First-principles data

- AgCu (C2/m): EAM (force field) V/N 14.8 Å³ per atom
- rhombohedral SnMgN2 (R3m, rhombohedral): PBE+D3(BJ) V/N 14.5 Å³ per atom
- hexagonal SnMn3 (P63/mmc, hexagonal): PBEsol V/N 13.2 Å³ per atom
- KLaHf2O6 (Imm2): PBE V/N 14.0 Å³ per atom
- orthorhombic NiCoFe2 (Pmmm, orthorhombic): SevenNet-0 (machine-learned potential) V/N 11.4 Å³ per atom
- orthorhombic TaTiSiGe (Pmmn, orthorhombic): PBE V/N 15.9 Å³ per atom
- GaAlN2 (Pmn21): PET-MAD-S 1.6 (machine-learned potential) V/N 10.9 Å³ per atom
- monoclinic ordered W0.5Mo0.5S2 (C2/m, monoclinic): SevenNet-l3i5+D3(BJ) (machine-learned potential) V/N 17.4 Å³ per atom